Simulation summary

With DD-r2SCAN, we obtain for the (V_O–F_O) defect complex in ferroelectric orthorhombic hafnium oxide (in its lowest form at each charge) (remark: the supercell may bias an open shell's anisotropy; not checked against measurements) a rate of change of formation energy with (001) in-plane biaxial tensile strain at charge 0 of 9 meV/% and a dE_f/dε (uniaxial stress ∥ [100], tensile ε > 0, q = 0) of 11 meV/%.